Calculated properties

a-InGaZnO (In:Ga:Zn = 2:1:1), In atom (bonded to 4 O and 1 H; to 5 O without the defect; 2.21 Å from the defect) at an O vacancy holding one H (charge +1; as H on metal; the missing O was bonded to 1 In, 1 Ga and 1 Zn; nearest metals Ga at 1.8 Å, In at 2.3 Å, Zn at 2.6 Å, Ga at 3.3 Å and Zn at 3.5 Å) / DFT (r2SCAN) (remark: not checked against measurements; a learned potential made the glass; without the cell's charged background, about 0.2 eV higher per unit of positive charge; with the core hole its sign may differ) / initial-state In 1s core-level shift (CLS) from the mean In binding energy in the defect-free film: 0.39 eV / change in the atom's initial-state In 1s binding energy on introducing the defect: 0.61 eV
amorphous InGaZnO4 quenched at 270 K/ps, In atom (bonded to 4 O; to 5 O without the defect; 2.53 Å from the defect) at an O vacancy (charge +2; the missing O was bonded to 2 In and 2 Zn; nearest metals Zn at 1.6 Å, Zn at 1.9 Å, In at 2.5 Å, In at 2.6 Å and Ga at 3.0 Å) / DFT (r2SCAN) (remark: not checked against measurements; a learned potential made the glass; includes a lasting rearrangement of the glass; without the cell's charged background, about 0.2 eV higher per unit of positive charge; with the core hole its sign may differ) / initial-state In 1s core-level shift (CLS) from the mean In binding energy in the defect-free film: 0.22 eV / change in the atom's initial-state In 1s binding energy on introducing the defect: 0.07 eV
amorphous In-Zn mixed oxide with a molar In-to-Zn ratio of 1:5, In atom (bonded to 5 O; 3.12 Å from the defect) at interstitial H (charge +1; as a hydroxyl; nearest metals Zn at 2.4 Å, Zn at 2.5 Å, Zn at 2.6 Å, Zn at 2.6 Å and Zn at 2.7 Å) / DFT (r2SCAN) (remark: not checked against measurements; a learned potential made the glass; includes a lasting rearrangement of the glass; without the cell's charged background, about 0.2 eV higher per unit of positive charge; with the core hole its sign may differ) / initial-state In 1s core-level shift (CLS) from the mean In binding energy in the defect-free film: -0.38 eV / change in the atom's initial-state In 1s binding energy on introducing the defect: -0.22 eV
a-In2O3, In atom (bonded to 5 O; 3.96 Å from the defect) (the lower in shift of 2 such) at an O vacancy (charge 0; the missing O was bonded to 3 In; nearest metals In at 1.9 Å, In at 2.4 Å, In at 3.1 Å, In at 3.7 Å and In at 3.8 Å) / DFT (r2SCAN) (remark: not checked against measurements; a learned potential made the glass; the structure isn't a minimum in HSE06; it may ionize in a larger cell; includes a lasting rearrangement of the glass; with the core hole its sign may differ) / initial-state In 1s core-level shift (CLS) from the mean In binding energy in the defect-free film: 0.17 eV / change in the atom's initial-state In 1s binding energy on introducing the defect: 0.04 eV
amorphous In-Ga-Zn oxide (In:Ga:Zn = 3:1:1), In atom (bonded to 6 O; 3.99 Å from the defect) at an O vacancy holding one H (charge +1; as H on metal; the missing O was bonded to 3 In; nearest metals In at 2.1 Å, In at 2.1 Å, In at 2.1 Å, Ga at 3.5 Å and In at 3.8 Å) / DFT (r2SCAN) (remark: not checked against measurements; a learned potential made the glass; without the cell's charged background, about 0.2 eV higher per unit of positive charge; with the core hole its sign may differ) / initial-state In 1s core-level shift (CLS) from the mean In binding energy in the defect-free film: 0.30 eV / change in the atom's initial-state In 1s binding energy on introducing the defect: 0.22 eV
a-InGaZnO (In:Ga:Zn = 2:2:1), In atom (bonded to 6 O; 2.87 Å from the defect) at interstitial H (charge -1; as a hydroxyl; nearest metals Ga at 2.3 Å, In at 2.5 Å, In at 2.7 Å, In at 2.9 Å and Zn at 3.2 Å) / DFT (r2SCAN) (remark: not checked against measurements; a learned potential made the glass; metals trap two of the electrons, and in HSE06 such forms are almost never as stable as charge +1; without the cell's charged background, about 0.2 eV higher per unit of positive charge; with the core hole its sign may differ) / initial-state In 1s core-level shift (CLS) from the mean In binding energy in the defect-free film: -0.37 eV / change in the atom's initial-state In 1s binding energy on introducing the defect: -0.56 eV
amorphous In-Zn mixed oxide with a molar In-to-Zn ratio of 2:1, In atom (with a share of the trapped electrons; neighbours O at 2.08, 2.09, 2.24 and 2.29 Å; nearest metal Zn at 2.58 Å; 1.68 Å from the defect) at an O vacancy (charge 0; the missing O was bonded to 3 In and 1 Zn; nearest metals In at 1.7 Å, Zn at 1.8 Å, In at 2.2 Å, In at 3.0 Å and In at 3.3 Å) / DFT (r2SCAN) (remark: not checked against measurements; a learned potential made the glass; it may ionize in a larger cell; with the core hole its sign may differ) / initial-state In 1s core-level shift (CLS) from the mean In binding energy in the defect-free film: -0.09 eV / change in the atom's initial-state In 1s binding energy on introducing the defect: 0.36 eV
amorphous In-Ga mixed oxide with a molar In-to-Ga ratio of 1:1, In atom (with a share of the trapped electrons; neighbours O at 2.14, 2.16 and 2.17 Å; nearest metal Ga at 2.67 Å; 3.5 Å from the defect) at interstitial H (charge -1; as a hydroxyl; nearest metals Ga at 2.4 Å, Ga at 2.5 Å, In at 2.7 Å, In at 2.7 Å and Ga at 2.7 Å) / DFT (r2SCAN) (remark: not checked against measurements; a learned potential made the glass; metals trap two of the electrons, and in HSE06 such forms are almost never as stable as charge +1; includes a lasting rearrangement of the glass; without the cell's charged background, about 0.2 eV higher per unit of positive charge; with the core hole its sign may differ) / initial-state In 1s core-level shift (CLS) from the mean In binding energy in the defect-free film: -0.05 eV / change in the atom's initial-state In 1s binding energy on introducing the defect: -0.30 eV
amorphous In-Ga mixed oxide with a molar In-to-Ga ratio of 2:1, In atom (bonded to 5 O; 2.75 Å from the defect) at interstitial H (charge -1; as a hydroxyl; nearest metals Ga at 2.4 Å, In at 2.7 Å, In at 2.8 Å, In at 2.8 Å and In at 3.2 Å) / DFT (r2SCAN) (remark: not checked against measurements; a learned potential made the glass; it may ionize in a larger cell; metals trap two of the electrons, and in HSE06 such forms are almost never as stable as charge +1; without the cell's charged background, about 0.2 eV higher per unit of positive charge; with the core hole its sign may differ) / initial-state In 1s core-level shift (CLS) from the mean In binding energy in the defect-free film: 0.16 eV / change in the atom's initial-state In 1s binding energy on introducing the defect: 0.08 eV
a-InGaZnO (In:Ga:Zn = 1:3:2), In atom (bonded to 6 O; 2.32 Å from the defect) at an O vacancy (charge +2; the missing O was bonded to 1 In and 3 Ga; nearest metals Ga at 2.2 Å, In at 2.3 Å, Ga at 2.5 Å, Ga at 2.6 Å and Ga at 3.0 Å) / DFT (r2SCAN) (remark: not checked against measurements; a learned potential made the glass; without the cell's charged background, about 0.2 eV higher per unit of positive charge; with the core hole its sign may differ) / initial-state In 1s core-level shift (CLS) from the mean In binding energy in the defect-free film: -0.06 eV / change in the atom's initial-state In 1s binding energy on introducing the defect: -0.20 eV
amorphous In-Zn mixed oxide with a molar In-to-Zn ratio of 1:2, In atom (bonded to 6 O; 2.71 Å from the defect) at an O vacancy holding two H (charge +2; as one H on metal and a hydroxyl; the missing O was bonded to 2 In and 2 Zn; nearest metals Zn at 1.9 Å, In at 2.0 Å, In at 2.3 Å, Zn at 3.0 Å and Zn at 3.5 Å) / DFT (r2SCAN) (remark: not checked against measurements; a learned potential made the glass; without the cell's charged background, about 0.2 eV higher per unit of positive charge; with the core hole its sign may differ) / initial-state In 1s core-level shift (CLS) from the mean In binding energy in the defect-free film: 0.19 eV / change in the atom's initial-state In 1s binding energy on introducing the defect: 0.07 eV
amorphous In-Ga mixed oxide with a molar In-to-Ga ratio of 3:1, In atom (bonded to 5 O; 3.31 Å from the defect) at an O vacancy holding two H (charge 0; as two H on metals; the missing O was bonded to 2 In and 2 Ga; nearest metals Ga at 2.1 Å, In at 2.1 Å, Ga at 2.2 Å, In at 2.5 Å and Ga at 3.3 Å) / DFT (r2SCAN) (remark: not checked against measurements; a learned potential made the glass; with the core hole its sign may differ) / initial-state In 1s core-level shift (CLS) from the mean In binding energy in the defect-free film: -0.06 eV / change in the atom's initial-state In 1s binding energy on introducing the defect: 0.04 eV
a-InGaZnO (In:Ga:Zn = 5:1:3), In atom (bonded to 5 O; to 6 O without the defect; 2.33 Å from the defect) at an O vacancy (charge +2; the missing O was bonded to 2 In, 1 Ga and 1 Zn; nearest metals In at 2.3 Å, In at 2.3 Å, Zn at 2.5 Å, Ga at 2.9 Å and In at 3.3 Å) / DFT (r2SCAN) (remark: not checked against measurements; a learned potential made the glass; the structure isn't a minimum in HSE06; includes a lasting rearrangement of the glass; without the cell's charged background, about 0.2 eV higher per unit of positive charge; with the core hole its sign may differ) / initial-state In 1s core-level shift (CLS) from the mean In binding energy in the defect-free film: 0.07 eV / change in the atom's initial-state In 1s binding energy on introducing the defect: -0.13 eV
a-InGaZnO (In:Ga:Zn = 10:1:1), In atom (bonded to 5 O; 3.21 Å from the defect) at interstitial H (charge +1; as a hydroxyl; nearest metals In at 2.6 Å, In at 2.7 Å, In at 2.8 Å, Ga at 3.0 Å and In at 3.2 Å) / DFT (r2SCAN) (remark: not checked against measurements; a learned potential made the glass; without the cell's charged background, about 0.2 eV higher per unit of positive charge; with the core hole its sign may differ) / initial-state In 1s core-level shift (CLS) from the mean In binding energy in the defect-free film: -0.01 eV / change in the atom's initial-state In 1s binding energy on introducing the defect: 0.13 eV
a-InGaZnO (In:Ga:Zn = 4:2:3), In atom (bonded to 5 O; 3.98 Å from the defect) at interstitial H (charge +1; as a hydroxyl; nearest metals Ga at 2.3 Å, Zn at 2.4 Å, Ga at 2.8 Å, In at 3.1 Å and Zn at 3.2 Å) / DFT (r2SCAN) (remark: not checked against measurements; a learned potential made the glass; without the cell's charged background, about 0.2 eV higher per unit of positive charge; with the core hole its sign may differ) / initial-state In 1s core-level shift (CLS) from the mean In binding energy in the defect-free film: -0.22 eV / change in the atom's initial-state In 1s binding energy on introducing the defect: -0.04 eV
a-InGaZnO (In:Ga:Zn = 1:1:2), In atom (bonded to 5 O; to 6 O without the defect; 3.96 Å from the defect) at interstitial H (charge +1; as a hydroxyl; nearest metals Zn at 2.3 Å, In at 2.6 Å, In at 2.8 Å, Ga at 2.8 Å and Zn at 3.3 Å) / DFT (r2SCAN) (remark: not checked against measurements; a learned potential made the glass; without the cell's charged background, about 0.2 eV higher per unit of positive charge; with the core hole its sign may differ) / initial-state In 1s core-level shift (CLS) from the mean In binding energy in the defect-free film: -0.01 eV / change in the atom's initial-state In 1s binding energy on introducing the defect: 0.01 eV